Task: estimate the r2SCAN meta-GGA result for BaNi3Al2 in P6/mmm.
Answer: interband ε2 at 3 eV 11 and interband ε2 at 5 eV 6.7

Task: estimate the r2SCAN meta-GGA result for the zirconium rhodium boride ZrRh3B in Pm-3m.
Answer: Rh–B nearest-neighbor distance 2.06 Å and Zr–Rh nearest-neighbor distance 2.91 Å